{"compound": "Pd3AgZn", "space_group": "C2/m", "method": "DFT (r2SCAN)", "colour CIELAB (L*)": 81, "colour CIELAB (a*)": 0.00, "colour CIELAB (b*)": 6, "colour CIELAB (C*)": 6}